{"formula": "Tl2Cs2Cl3F3", "sg": "R3m", "case": "neutral Cs monovacancy (12-fold site), 30-atom cell, from the pure elements", "xc": "SevenNet-l3i5 (machine-learned potential)", "formation energy E_f [eV]": 4.08}
{"formula": "Al2Ga2P3As", "sg": "Pm", "case": "neutral Al-on-Ga antisite defect (site 4 of 4), 32-atom cell, from the pure elements", "xc": "PBEsol+D3(BJ)", "remark": "doubtful: it includes the strain energy of another functional's geometry", "formation energy E_f [eV]": -0.26}
{"formula": "ZrO2", "sg": "C2/m", "case": "neutral O monovacancy (site 4 of 4), 36-atom cell, O-rich", "xc": "PBEsol", "formation energy E_f [eV]": 6.43}
{"formula": "Hg2CdSeTe2", "sg": "P3m1", "case": "neutral Cd monovacancy, 24-atom cell, from the pure elements", "xc": "r2SCAN+D3(BJ)-ATM", "formation energy E_f [eV]": 2.62}
{"formula": "AlAg", "sg": "P3m1", "case": "neutral Ag monovacancy (site 3 of 4), 32-atom cell, Ag-rich", "xc": "PET-OMat-S (machine-learned potential)", "formation energy E_f [eV]": 0.60}
{"formula": "Zn4SSeTe2", "sg": "P-42m", "case": "neutral Te-on-S antisite, 32-atom cell, from the pure elements", "xc": "r2SCAN", "formation energy E_f [eV]": 0.64}
{"formula": "ordered Ge0.125Si0.875", "sg": "P1", "case": "neutral Ge-on-Si antisite defect (site 3 of 7), 32-atom cell, Ge-rich", "xc": "PET-OMAD-S (machine-learned potential)", "formation energy E_f [eV]": 0.04}
{"formula": "CoMnCaP2", "sg": "I-4m2", "case": "neutral Co-on-Mn antisite defect, 25-atom cell, from the pure elements", "xc": "PBEsol", "formation energy E_f [eV]": -0.14}
{"formula": "Pb2GaHg2Pt", "sg": "R-3m", "case": "neutral Pt-on-Ga antisite defect, 24-atom cell, from the pure elements", "xc": "PBE", "formation energy E_f [eV]": -0.10}
{"formula": "ZrHfSe3Te", "sg": "P3m1", "case": "neutral Hf-on-Zr antisite defect, 24-atom cell, from the pure elements", "xc": "r2SCAN+D3(BJ)", "formation energy E_f [eV]": 0.07}
{"formula": "AlGaPAs", "sg": "Pmm2", "case": "neutral As monovacancy, 32-atom cell, from the pure elements", "xc": "LDA", "remark": "doubtful: it includes the strain energy of another functional's geometry", "formation energy E_f [eV]": 3.65}
{"formula": "Nb3ZrB8", "sg": "P6/mmm", "case": "neutral B self-interstitial, 24-atom cell, from the pure elements", "xc": "PBE", "formation energy E_f [eV]": 6.05}
{"formula": "LiH", "sg": "R-3m", "case": "neutral Li self-interstitial, under -2.4% of biaxial strain in the (111) plane, 54-atom cell, H-rich", "xc": "PBEsol", "formation energy E_f [eV]": 3.75}
{"formula": "NiCo2Fe", "sg": "I-4m2", "case": "neutral Fe monovacancy, 32-atom cell, from the pure elements", "xc": "PET-OMat-S (machine-learned potential)", "formation energy E_f [eV]": 1.93}
{"formula": "NbYBe2Si2", "sg": "P-3m1", "case": "neutral Be monovacancy, 24-atom cell, from the pure elements", "xc": "RPBE", "remark": "doubtful: it includes the strain energy of another functional's geometry", "formation energy E_f [eV]": 0.67}
{"formula": "ordered Mg0.75Zn0.25S", "sg": "Pm-3m", "case": "neutral S monovacancy (next to 6 Mg), 32-atom cell, from the pure elements", "xc": "r2SCAN", "remark": "doubtful: it includes the strain energy of another functional's geometry", "formation energy E_f [eV]": 4.40}